Relaxed structures from a DFT study of Fe on Si's site at the Si core of the Lomer edge dislocation in SiC (F-43m)

They can include metastable forms and reference structures, such as a clean host or a free molecule. Learned potentials proposed many of the starting structures, and made any amorphous part.

The defect in the dipole's cell (C280FeSi279, charge -1, net moment 5 μB), relaxed in r2SCAN:
560
Lattice="15.3561 -15.482 -1.5404 15.3562 15.482 1.5401 0 0 12.3218" pbc="T T T"
Si 15.321 -13.82 0
C 13.919 -12.654 0
C 16.974 -12.727 0
Si 15.748 -9.398 0.001
Si 18.828 -9.442 0.002
Si 12.738 -9.321 0
Si 9.729 -9.209 0
C 14.276 -8.266 0
C 17.31 -8.303 -0.001
C 20.42 -8.335 -0.009
C 8.188 -8.198 0
C 11.271 -8.21 0
Si 6.649 -5.164 0
Si 9.726 -5.164 0
Si 12.734 -5.073 0
Si 15.729 -4.988 0
Si 18.817 -4.946 -0.001
Si 21.965 -4.881 0
Si 25.123 -4.881 0
C 8.188 -4.182 -0.001
C 5.179 -4.062 0
C 11.197 -4.062 0
C 14.163 -3.907 0
C 17.211 -3.858 0
C 20.337 -3.789 -0.001
C 26.751 -3.789 -0.001
C 23.544 -3.691 -0.001
Si 7.037 -1.041 -0.003
Si 9.338 -1.041 -0.002
Si 4.182 -0.677 -0.003
Si 12.193 -0.677 -0.002
Si 1.132 -0.581 0
Si 15.244 -0.581 0
Si 18.351 -0.515 0
Si 28.737 -0.515 0
Si 21.548 -0.365 0
Si 25.54 -0.365 0
C 15.072 -14.906 1.54
Si 14.074 -11.565 1.54
Si 17.123 -11.63 1.54
C 18.741 -10.563 1.54
C 15.659 -10.492 1.54
C 12.676 -10.377 1.54
Si 8.188 -7.185 1.54
Si 11.273 -7.188 1.54
Si 14.287 -7.197 1.54
Si 17.324 -7.192 1.54
Si 20.43 -7.201 1.54
Si 23.544 -7.212 1.54
C 6.641 -6.179 1.54
C 9.735 -6.179 1.54
C 12.777 -6.12 1.54
C 15.785 -6.081 1.54
C 18.862 -6.069 1.54
C 21.987 -6.032 1.54
Si 8.188 -3.177 1.539
Si 5.252 -3.017 1.539
Si 11.124 -3.017 1.539
Si 14.036 -2.82 1.54
Si 17.091 -2.757 1.54
Si 20.253 -2.666 1.54
Si 26.835 -2.667 1.54
Si 23.544 -2.538 1.54
C 6.773 -2.053 1.538
C 9.603 -2.054 1.538
C 3.932 -1.759 1.54
C 12.443 -1.759 1.54
C 15.46 -1.669 1.54
C 18.556 -1.611 1.54
C 28.532 -1.611 1.54
C 21.769 -1.48 1.54
C 25.319 -1.48 1.54
Si 6.276 1.428 1.533
Si 10.099 1.428 1.533
Si 3.065 1.601 1.541
Si 13.311 1.601 1.541
Si 16.41 1.662 1.54
Si 19.436 1.757 1.54
Si 27.653 1.757 1.54
Si 22.255 2.083 1.54
Si 24.834 2.083 1.54
C 8.188 2.274 1.46
C 4.796 2.651 1.542
C 11.579 2.651 1.542
C 14.757 2.755 1.54
C 17.813 2.828 1.54
C 20.701 3.046 1.54
C 26.388 3.046 1.54
C 23.544 3.32 1.54
Si 12.904 6.04 1.542
Si 15.984 6.084 1.541
Si 18.994 6.161 1.54
Si 22.002 6.273 1.54
C 8.188 7.111 1.542
C 11.312 7.147 1.531
C 14.422 7.179 1.54
C 17.456 7.216 1.54
C 20.461 7.272 1.54
Si 18.997 10.409 1.54
Si 12.915 10.535 1.539
Si 16.002 10.494 1.54
C 14.52 11.624 1.54
C 17.569 11.575 1.54
Si 6.608 5.947 1.552
Si 9.768 5.947 1.552
Si 15.321 -13.82 3.08
C 13.919 -12.654 3.08
C 16.974 -12.727 3.08
Si 15.748 -9.398 3.079
Si 18.828 -9.442 3.078
Si 12.738 -9.321 3.08
Si 9.729 -9.209 3.08
C 14.276 -8.266 3.08
C 17.31 -8.303 3.081
C 20.42 -8.335 3.089
C 8.188 -8.198 3.08
C 11.271 -8.21 3.08
Si 6.649 -5.163 3.08
Si 9.726 -5.163 3.08
Si 12.734 -5.072 3.08
Si 15.729 -4.988 3.08
Si 18.817 -4.946 3.081
Si 21.965 -4.881 3.08
Si 25.123 -4.881 3.08
C 8.188 -4.181 3.08
C 5.179 -4.061 3.08
C 11.196 -4.061 3.08
C 14.162 -3.906 3.08
C 17.211 -3.858 3.081
C 20.337 -3.789 3.08
C 26.751 -3.789 3.08
C 23.544 -3.691 3.08
Si 7.041 -1.043 3.08
Si 9.335 -1.044 3.08
Si 4.191 -0.672 3.08
Si 12.184 -0.672 3.08
Si 1.135 -0.58 3.08
Si 15.241 -0.58 3.08
Si 18.349 -0.515 3.08
Si 28.739 -0.515 3.08
Si 21.548 -0.365 3.08
Si 25.54 -0.365 3.08
C 5.907 0.373 3.08
C 10.468 0.373 3.08
C 2.806 0.515 3.08
C 13.569 0.515 3.08
C 16.659 0.576 3.08
C 19.758 0.672 3.08
C 27.33 0.672 3.08
C 22.725 1.067 3.08
C 24.363 1.067 3.08
Fe 8.188 3.574 3.08
Si 4.913 3.776 3.08
Si 11.463 3.775 3.08
Si 14.609 3.852 3.08
Si 17.658 3.917 3.08
Si 20.609 4.098 3.08
Si 26.479 4.098 3.08
Si 23.544 4.285 3.08
C 6.493 4.856 3.08
C 9.883 4.856 3.08
C 12.991 4.918 3.08
C 16.073 4.99 3.08
C 19.056 5.105 3.08
C 22.014 5.267 3.08
C 25.074 5.267 3.08
Si 11.302 8.281 3.08
Si 14.408 8.29 3.08
Si 17.445 8.285 3.08
Si 20.459 8.294 3.08
C 9.745 9.45 3.08
C 12.87 9.412 3.08
C 15.946 9.4 3.08
C 18.955 9.362 3.08
Si 14.641 12.726 3.08
Si 17.696 12.662 3.08
C 16.271 13.813 3.08
C 15.07 -14.906 4.62
Si 14.077 -11.566 4.62
Si 17.129 -11.633 4.619
C 18.762 -10.562 4.619
C 15.666 -10.491 4.62
C 12.679 -10.377 4.62
Si 8.188 -7.185 4.62
Si 11.273 -7.188 4.62
Si 14.287 -7.197 4.62
Si 17.324 -7.192 4.62
Si 20.43 -7.199 4.622
Si 23.544 -7.213 4.616
C 6.641 -6.179 4.62
C 9.735 -6.179 4.62
C 12.778 -6.12 4.62
C 15.786 -6.082 4.621
C 18.862 -6.068 4.624
C 21.988 -6.033 4.621
Si 8.188 -3.177 4.622
Si 5.252 -3.017 4.621
Si 11.124 -3.017 4.621
Si 14.036 -2.82 4.62
Si 17.091 -2.756 4.621
Si 20.253 -2.666 4.621
Si 26.835 -2.666 4.621
Si 23.544 -2.538 4.62
C 6.774 -2.053 4.622
C 9.603 -2.054 4.622
C 3.932 -1.759 4.62
C 12.443 -1.759 4.62
C 15.46 -1.669 4.62
C 18.556 -1.61 4.621
C 28.532 -1.611 4.62
C 21.769 -1.48 4.621
C 25.319 -1.48 4.621
Si 6.276 1.428 4.628
Si 10.099 1.428 4.628
Si 3.065 1.601 4.62
Si 13.311 1.601 4.62
Si 16.41 1.662 4.62
Si 19.436 1.757 4.62
Si 27.653 1.757 4.62
Si 22.255 2.083 4.62
Si 24.834 2.083 4.62
C 4.797 2.651 4.619
C 11.579 2.65 4.619
C 14.757 2.755 4.62
C 17.813 2.828 4.62
C 20.701 3.046 4.62
C 26.388 3.046 4.62
C 23.544 3.32 4.62
Si 6.608 5.947 4.609
Si 9.768 5.947 4.609
Si 12.904 6.04 4.618
Si 15.984 6.084 4.62
Si 18.994 6.161 4.62
Si 22.002 6.273 4.62
C 8.188 7.111 4.619
C 11.312 7.147 4.63
C 14.422 7.179 4.621
C 17.456 7.216 4.62
C 20.461 7.272 4.62
Si 18.998 10.41 4.62
Si 12.915 10.536 4.621
Si 16.003 10.494 4.621
C 14.521 11.624 4.621
C 17.57 11.576 4.62
C 8.188 2.274 4.701
Si 8.188 3.551 6.142
Si 15.319 -13.82 6.16
C 13.918 -12.654 6.161
C 16.971 -12.726 6.161
Si 15.75 -9.399 6.16
Si 18.832 -9.445 6.159
Si 12.739 -9.321 6.16
Si 9.73 -9.209 6.161
C 20.432 -8.353 6.16
C 14.278 -8.266 6.16
C 17.315 -8.305 6.16
C 8.188 -8.198 6.161
C 11.271 -8.21 6.16
Si 6.649 -5.164 6.161
Si 9.726 -5.164 6.161
Si 12.735 -5.073 6.161
Si 15.73 -4.988 6.161
Si 18.817 -4.946 6.162
Si 21.966 -4.881 6.16
Si 25.122 -4.881 6.16
C 8.188 -4.182 6.161
C 5.179 -4.062 6.161
C 11.197 -4.062 6.161
C 14.163 -3.907 6.161
C 17.212 -3.858 6.162
C 20.338 -3.789 6.161
C 26.75 -3.789 6.161
C 23.544 -3.691 6.161
Si 7.038 -1.04 6.163
Si 9.338 -1.041 6.163
Si 4.182 -0.677 6.163
Si 12.193 -0.677 6.163
Si 1.132 -0.58 6.16
Si 15.243 -0.58 6.16
Si 18.351 -0.515 6.161
Si 28.737 -0.515 6.161
Si 21.548 -0.365 6.161
Si 25.54 -0.365 6.161
C 5.887 0.364 6.166
C 10.488 0.364 6.166
C 2.801 0.514 6.16
C 13.574 0.514 6.16
C 16.662 0.576 6.161
C 19.759 0.672 6.161
C 27.329 0.672 6.161
C 22.725 1.067 6.161
C 24.363 1.067 6.161
Si 4.915 3.757 6.155
Si 11.46 3.757 6.155
Si 14.603 3.849 6.159
Si 17.655 3.916 6.16
Si 20.608 4.098 6.16
Si 26.48 4.098 6.16
Si 23.544 4.285 6.16
C 6.597 4.778 6.155
C 9.779 4.779 6.155
C 12.969 4.92 6.159
C 16.066 4.991 6.16
C 19.053 5.105 6.16
C 22.013 5.267 6.16
C 25.075 5.267 6.16
Si 11.302 8.283 6.162
Si 14.407 8.29 6.161
Si 17.445 8.285 6.16
Si 20.459 8.294 6.16
C 9.744 9.449 6.162
C 12.87 9.413 6.164
C 15.946 9.4 6.161
C 18.954 9.362 6.161
Si 14.641 12.726 6.161
Si 17.696 12.662 6.16
C 16.271 13.813 6.161
C 15.07 -14.906 7.701
Si 14.077 -11.565 7.701
Si 17.128 -11.633 7.701
C 18.762 -10.562 7.701
C 15.666 -10.491 7.701
C 12.679 -10.376 7.701
Si 8.188 -7.185 7.701
Si 11.274 -7.189 7.701
Si 14.289 -7.198 7.701
Si 17.327 -7.194 7.701
Si 20.436 -7.207 7.701
Si 23.544 -7.213 7.701
C 6.64 -6.181 7.701
C 9.735 -6.18 7.701
C 12.779 -6.121 7.701
C 15.788 -6.083 7.701
C 18.867 -6.074 7.701
C 21.989 -6.035 7.701
Si 8.188 -3.179 7.702
Si 5.251 -3.018 7.701
Si 11.125 -3.019 7.702
Si 14.039 -2.822 7.701
Si 17.092 -2.756 7.701
Si 20.254 -2.666 7.701
Si 26.834 -2.666 7.701
Si 23.544 -2.538 7.701
C 6.773 -2.055 7.702
C 9.603 -2.055 7.702
C 3.929 -1.763 7.702
C 12.447 -1.763 7.702
C 15.462 -1.669 7.701
C 18.557 -1.611 7.701
C 28.531 -1.611 7.701
C 21.77 -1.479 7.701
C 25.319 -1.479 7.701
Si 6.236 1.429 7.7
Si 10.138 1.43 7.7
Si 3.053 1.597 7.7
Si 13.322 1.597 7.7
Si 16.413 1.662 7.701
Si 19.436 1.757 7.701
Si 27.652 1.757 7.701
Si 22.255 2.084 7.701
Si 24.834 2.084 7.701
C 8.189 2.408 7.711
C 4.781 2.653 7.701
C 11.594 2.653 7.701
C 14.76 2.756 7.701
C 17.814 2.828 7.701
C 20.701 3.046 7.701
C 26.388 3.046 7.701
C 23.544 3.32 7.701
Si 6.625 5.938 7.695
Si 9.751 5.939 7.695
Si 12.9 6.037 7.699
Si 15.982 6.083 7.7
Si 18.992 6.161 7.701
Si 22.002 6.272 7.701
C 8.188 7.109 7.699
C 11.299 7.13 7.7
C 14.417 7.177 7.701
C 17.454 7.215 7.701
C 20.46 7.272 7.701
Si 18.997 10.409 7.701
Si 12.915 10.536 7.702
Si 16.002 10.494 7.701
C 14.52 11.624 7.702
C 17.569 11.575 7.701
Si 15.319 -13.82 9.241
C 13.918 -12.654 9.241
C 16.971 -12.726 9.241
Si 15.75 -9.399 9.242
Si 18.832 -9.445 9.243
Si 12.74 -9.321 9.241
Si 9.73 -9.209 9.241
C 20.433 -8.353 9.242
C 14.278 -8.267 9.241
C 17.315 -8.305 9.241
C 8.188 -8.198 9.241
C 11.272 -8.21 9.241
Si 6.649 -5.165 9.241
Si 9.727 -5.165 9.241
Si 12.735 -5.074 9.241
Si 15.731 -4.989 9.241
Si 18.818 -4.946 9.24
Si 21.966 -4.881 9.241
Si 25.122 -4.881 9.241
C 8.188 -4.183 9.241
C 5.178 -4.063 9.241
C 11.197 -4.063 9.241
C 14.164 -3.908 9.241
C 17.212 -3.858 9.24
C 20.338 -3.789 9.24
C 26.75 -3.789 9.24
C 23.544 -3.691 9.24
Si 7.038 -1.042 9.241
Si 9.338 -1.043 9.241
Si 4.179 -0.679 9.241
Si 12.196 -0.679 9.241
Si 1.13 -0.582 9.241
Si 15.245 -0.582 9.241
Si 18.351 -0.515 9.241
Si 28.737 -0.515 9.241
Si 21.548 -0.365 9.241
Si 25.54 -0.365 9.241
C 5.895 0.371 9.241
C 10.48 0.371 9.241
C 2.801 0.514 9.241
C 13.575 0.514 9.241
C 16.662 0.576 9.241
C 19.759 0.672 9.241
C 27.329 0.673 9.241
C 22.725 1.067 9.241
C 24.363 1.067 9.241
Si 8.188 3.575 9.241
Si 4.911 3.758 9.241
Si 11.464 3.758 9.241
Si 14.604 3.849 9.241
Si 17.655 3.916 9.241
Si 20.608 4.098 9.241
Si 26.48 4.098 9.241
Si 23.544 4.285 9.241
C 6.597 4.783 9.241
C 9.779 4.783 9.241
C 12.97 4.92 9.241
C 16.066 4.991 9.241
C 19.053 5.105 9.241
C 22.013 5.267 9.241
C 25.075 5.267 9.241
Si 11.296 8.275 9.241
Si 14.405 8.288 9.241
Si 17.443 8.284 9.241
Si 20.458 8.293 9.241
C 9.743 9.447 9.241
C 12.865 9.408 9.241
C 15.944 9.399 9.241
C 18.953 9.361 9.241
Si 14.64 12.726 9.241
Si 17.693 12.66 9.242
C 16.27 13.813 9.241
C 15.07 -14.906 10.781
Si 14.077 -11.566 10.782
Si 17.129 -11.633 10.783
C 18.762 -10.562 10.782
C 15.666 -10.491 10.782
C 12.679 -10.377 10.781
Si 8.188 -7.185 10.781
Si 11.273 -7.189 10.781
Si 14.288 -7.197 10.782
Si 17.325 -7.192 10.781
Si 20.43 -7.199 10.78
Si 23.544 -7.213 10.786
C 6.641 -6.18 10.781
C 9.735 -6.18 10.781
C 12.778 -6.121 10.781
C 15.786 -6.082 10.781
C 18.862 -6.068 10.778
C 21.988 -6.033 10.78
Si 8.188 -3.179 10.781
Si 5.251 -3.018 10.781
Si 11.125 -3.019 10.781
Si 14.039 -2.822 10.781
Si 17.092 -2.757 10.781
Si 20.254 -2.667 10.781
Si 26.835 -2.667 10.781
Si 23.544 -2.538 10.781
C 6.773 -2.055 10.78
C 9.603 -2.055 10.78
C 3.929 -1.763 10.78
C 12.447 -1.763 10.78
C 15.462 -1.67 10.781
C 18.557 -1.611 10.781
C 28.531 -1.611 10.781
C 21.77 -1.48 10.781
C 25.319 -1.48 10.781
Si 6.236 1.429 10.782
Si 10.139 1.43 10.782
Si 3.053 1.597 10.782
Si 13.322 1.597 10.782
Si 16.413 1.662 10.782
Si 19.436 1.757 10.781
Si 27.652 1.757 10.781
Si 22.255 2.084 10.781
Si 24.834 2.084 10.781
C 8.188 2.408 10.771
C 4.781 2.653 10.782
C 11.594 2.653 10.782
C 14.761 2.756 10.782
C 17.814 2.828 10.781
C 20.701 3.046 10.781
C 26.388 3.046 10.781
C 23.544 3.32 10.781
Si 6.625 5.938 10.787
Si 9.751 5.938 10.787
Si 12.9 6.037 10.783
Si 15.981 6.083 10.782
Si 18.992 6.161 10.781
Si 22.002 6.272 10.781
C 8.188 7.109 10.783
C 11.299 7.129 10.782
C 14.417 7.177 10.782
C 17.454 7.215 10.781
C 20.46 7.272 10.781
Si 18.997 10.408 10.781
Si 12.914 10.535 10.78
Si 16.001 10.493 10.781
C 14.52 11.624 10.78
C 17.567 11.573 10.781
C 5.887 0.364 12.316
C 10.488 0.364 12.317
C 2.801 0.514 12.322
C 13.574 0.514 12.322
C 16.662 0.576 12.322
C 19.759 0.672 12.321
C 27.329 0.672 12.321
C 22.725 1.067 12.321
C 24.363 1.067 12.321
Si 8.188 3.552 12.34
Si 4.915 3.757 12.327
Si 11.46 3.758 12.327
Si 14.603 3.849 12.323
Si 17.655 3.916 12.322
Si 20.608 4.098 12.322
Si 26.48 4.098 12.322
Si 23.544 4.285 12.322
C 6.597 4.778 12.327
C 9.778 4.779 12.327
C 12.969 4.92 12.323
C 16.066 4.991 12.322
C 19.053 5.105 12.322
C 22.013 5.267 12.322
C 25.075 5.267 12.322
Si 11.302 8.283 12.321
Si 14.407 8.29 12.322
Si 17.444 8.285 12.322
Si 20.459 8.293 12.322
C 9.744 9.449 12.321
C 12.87 9.413 12.318
C 15.945 9.4 12.321
C 18.954 9.361 12.322
Si 14.64 12.725 12.321
Si 17.693 12.66 12.321
C 16.27 13.812 12.322
